InGaZnO4 quenched into the amorphous state at 3 K ps⁻¹, Ga atom (bonded to 4 O; 2.76 Å from the defect) at an O vacancy holding two H (charge 0; as two H on metals; the missing O was bonded to 1 In, 1 Ga and 1 Zn; nearest metals Zn at 2.1 Å, In at 2.1 Å, Zn at 2.7 Å, Ga at 3.0 Å and Ga at 3.1 Å); HSE06 on r2SCAN geometries (remark: such values missed their lab check; a learned potential made the glass); ⁷¹Ga quadrupole coupling constant (C_Q): 29.2 MHz